Simulation summary

crystal; system; method; remark; decades of uptake selectivity, TiSi2(001) over HfO2, at 250 °C; decades of uptake selectivity, TiSi2(001) over HfO2, at 400 °C; decades of uptake selectivity, TiSi2(001) over HfO2, at 550 °C
clean C54 TiSi2(001) versus amorphous HfO2 with 6.7 OH groups per nm²; initial uptake of MoO2Cl2 with no inhibitor, precursor partial pressure 10 Pa; transition-state theory on r²SCAN+rVV10 (no better than guessing on published processes); "this method missed its lab check on sticking probabilities; first steps on ideal surfaces, not a film's selectivity; one patch of a glass that a learned potential made; the slab has a lower form; this approach missed its lab check on selectivity; uptake on TiSi2(001) may be too high"; 0.0; 0.0; 0.0